First-principles data

Nb2Ta2S7Te [Pm], on the lattice of Nb2Re2S7Te by r2SCAN => calculated band gap 0.00 eV
C2H6N10O2 [P-1], pressurized to 1.5 GPa by r²SCAN+D3(BJ) => calculated band gap 3.40 eV
cinnabar-type HgO by r²SCAN-L => calculated band gap 1.55 eV; vs observed: HgO (Pnma): band gap = 2.19 eV (photoconductivity)
Y4Rh3Pt [P4/mmm] by HSE06 => calculated band gap 0.00 eV